Formula; Symmetry; System; Theory; Result
alpha-sodium manganese dioxide; C2/m, No. 12; -; hybrid DFT (HSE06); band gap by HSE06 3.61 eV
Tl2NiMnCl6; P4/mbm, No. 127; transition: Néel; r2SCAN+U fit to orders; "Curie-Weiss temperature by the fit to orders -217 K; magnon bandwidth by the fit to orders 119 meV; magnon speed by the fit to orders 12.8 km/s"
TaMoO4; P2_1/c, No. 14; -; r2SCAN+U; density 7.84 g/cm³
Na2CdF4; Cmmm, No. 65; -; DFT (r2SCAN); "density 3.71 g/cm³; cohesive energy 3.66 eV/atom"
Ta2CoB2; Immm, No. 71; -; DFT (r2SCAN); "shear modulus 210.4 GPa; Young's modulus 512 GPa"
TlSc(SeO4)2; P-3m1, No. 164; -; DFT (r2SCAN); energy of formation -1.4 eV per atom
InGaBr2; Pmma; -; hybrid DFT (HSE06); calculated least direct gap 1.51 eV
CdMnTe2; R3m, No. 160; -; r2SCAN+rVV10; net moment 0.0 μB per atom